We ran r2SCAN+rVV10 on the reaction O-[C4H12NSi]* + HfCp2Cl2 → O-Hf(C5H5)2Cl* + [C4H12NSi]Cl (HfCp2Cl2 = dichlorobis(cyclopentadienyl)hafnium) at a full inhibitor layer of bis(dimethylamino)dimethylsilane (bound by SiMe2(NMe2)2 + H* → SiC4H12N* + C2H7N; 2.1 per nm²), less one molecule per cell, on a-SiO2 with an OH site density of 4.1 sites/nm² (simulation cell cross-section 1.45 nm²) (remark: a spectator ligand has slipped on or left its metal; one patch of a glass that a learned potential made; the reference layer relaxed to a lower form; the slab has a lower form) and found that its Bader net atomic charge of the reacting O at the saddle point is -1.59 e, its Bader net atomic charge of the reacting Si at the saddle point is 2.94 e, its Bader net atomic charge of the reacting Hf at the saddle point is 2.33 e and its Bader net atomic charge of the reacting Cl at the saddle point is -0.71 e.